DFT results

compound; space group; case; functional; remark; result; measured
Cd2Hg2Zn4P4Br3Cl; Fmm2; -; HSE03; doubtful: it includes the strain energy of another functional's geometry; E_mix (ref. CdHgZn2P2Br2 and CdHgZn2P2Cl2, both Pmm2) 0.627 meV/atom; -
HfZrS4; C2/m; -; HSE; -; calculated band gap 1.5 eV; -
HfZr2TiN4 (hafnium zirconium titanium nitride); P2/m; -; r²SCAN; -; E_f -1.9 eV atom⁻¹; -
hafnium tritelluride; P21/m; isolated sheet, 3 layers; PBE+D3(BJ); -; electron work function 4.6 eV; -
barium iodide; Pnma; -; DFT-LDA; -; E_f -2.2 eV atom⁻¹; formation enthalpy = -602 kJ/mol, or -2.08 eV/atom (298 K)
GaAl2BN4; Aem2; neutral gallium vacancy, 32-atom cell, from the pure elements; SevenNet-0+D3(BJ) (machine-learned potential); -; formation energy 6.9 eV; -
PdNiSi2 (palladium nickel silicide); Pmn21; (100) slab, 5.1 Å film; GGA-PBE; -; electron work function 4.5 eV; -
Pb2Sn2Se5S; -; isolated sheet; rev-vdW-DF2; -; E_f -0.3 eV atom⁻¹; -
TaNSe; P21/c; (001) slab, 5.6 Å film; GGA-PBEsol; -; "nearest-neighbor distance averaged over all atoms 2.110 angstrom; slab thickness between the outermost nuclei 6.938 angstrom; minimum nearest-neighbour distance 1.880 angstrom"; -
C15 HfMo2; -; substitutional scandium on the hafnium site, 12.5% Sc; WC; -; DOS near EF (about ±0.4 eV) 0.635 states/eV per atom; -
Fe2PtNi9 intermetallic; P4/mmm; -; GGA-PBEsol; -; "DOS near EF (about ±0.4 eV) 1.079 states/eV per atom; spin polarization P close to the Fermi level -55.06 %; maximum local spin moment 2.845 μ_B"; -
TaNb2Al9; Immm; -; GGA-PBEsol; -; V/N 16 Å3/atom; -
GeSiO4; P-421m; (001) surface, 11.1 Å film; GGA-PBEsol; -; E_surf 2.7 J/m²; -
Al4PAs2Sb; Cm; -; GGA-PBEsol; -; V/N 24 Å3/atom; -
ordered Hf0.2Ti0.8N; I4/m; (001) slab, 4.3 Å film; GGA-PBEsol; -; DOS near EF (about ±0.2 eV) 0.411 states/eV per atom; -
NbMoGe2Si2; Pm; substitutional indium on the germanium site (next to 1 Ge, 4 Mo, 1 Nb and 4 Si), 12.5% In; GGA-PBE; -; DOS near EF (about ±0.4 eV) 0.425 states/eV per atom; -
2H-tungsten telluride; -; isolated sheet, 2 layers; HSE06@PBE; -; IP 4.8 eV; -
ordered Ge0.25Si0.75; P21/m; substitutional phosphorus on the germanium site (next to 3 Ge and 1 Si), 25% P; GFN1-xTB (tight binding); -; calculated energy gap between occupied and unoccupied states 0.000 eV; -
YAuZn4 intermetallic; P6/mmm; -; GGA-PBE; -; "a-axis lattice constant 4.420 angstrom; length of lattice vector c 6.314 angstrom"; -
Sn4As3; R-3m; (10-11) surface, 3.5 Å film; GGA-PBE; -; electron work function 4.4 eV; -
beta-silicon nitride; -; neutral nitrogen vacancy (site 1 of 2), 28-atom cell, Si-rich; DFT-LDA; doubtful: it includes the strain energy of another functional's geometry; formation energy 3.8 eV; -
In3GaTeSe3; P3m1; -; PBE+D3(BJ); -; calculated energy gap between occupied and unoccupied states 0.047 eV; -
open-framework silicon (Si24); Cmcm; neutral lattice vacancy (site 2 of 3), 36-atom cell, from the pure elements; Stillinger-Weber (force field); -; formation energy 4.0 eV; -
ScTaRu2; Fm-3m; (110) surface, 11.1 Å film; DFT-LDA; -; electron work function 4.1 eV; -